First-principles data

Within PET-OMAD-S+D3(BJ) (machine-learned potential), Ca₂KCsSb₂ (space group P4mm) is found to have a K0 of 22 GPa.
Within HSE06+D3(BJ), ThSrBr₆ (space group C2/m) is found to have a K0 of 18 GPa.
In₄P₃As (space group R-3m) was studied in r²SCAN, where its K0 equals 81 GPa.
SnIrZrLi (space group F-43m) was studied in GGA-PBEsol, where its K0 equals 152 GPa.
MgCa₂N₆C₆O₆ (space group R-3) was studied in MACE-MPA-0 (machine-learned potential), where its K0 equals 82 GPa.
CuPdTa (space group P-6m2) was studied in HSE, where its K0 equals 201 GPa.
LaSbO4 (space group I41/a) was studied in HISS, where its K0 equals 130 GPa.
Ru₉MoNb₂ (space group P-3m1) was studied in SevenNet-0 (machine-learned potential), where its K0 equals 268 GPa.
Within DFT-LDA, Y₂MgTe₄ (space group R-3m) is found to have a K0 of 37 GPa.
Within Stillinger-Weber (force field), ZnHg₅S₂Te₄ (space group P3m1) is found to have a K0 of 50 GPa.
Within HSE, GaCu₂TiLa (space group I-4m2) is found to have a K0 of 86 GPa.
Within GGA-PBEsol, Al₂In₃Ti₃ (space group P-62m) is found to have a K0 of 100 GPa.
Within GGA-PBEsol, Sn₂Co₂Ni (space group P3m1) is found to have a K0 of 158 GPa.
Within MACE-MPA-0 (machine-learned potential), NiNbTa (space group Ima2) is found to have a K0 of 214 GPa.
Within DFT-LDA, Cu₂AgIr (space group P4/mmm) is found to have a K0 of 214 GPa.
Within GGA-PBEsol, SnAlSrH (space group P3m1) is found to have a K0 of 44 GPa.
Ga₃RuFe₂ (space group P4/mmm) was studied in SevenNet-l3i5 (machine-learned potential), where its K0 equals 159 GPa.
Within MACE-MPA-0 (machine-learned potential), ZrSc₂S₄ (space group Cmmm) is found to have a K0 of 75 GPa.
CuIr₂W (space group I4/mmm) was studied in GGA-PBEsol, where its K0 equals 326 GPa.
CaAu4Sb2 (space group R-3m) was studied in HSE, where its K0 equals 61 GPa.
Within rVV10, YLiBr₄ (space group C2/m) is found to have a K0 of 18 GPa.
RhKO₂ (space group Fd-3m) was studied in GGA-PBEsol, where its K0 equals 146 GPa.
In₄CuNi (space group P4/mmm) was studied in HSE, where its K0 equals 76 GPa.
Within GGA-PBEsol, Mg2RhAl2In (space group C2/m) is found to have a K0 of 88 GPa.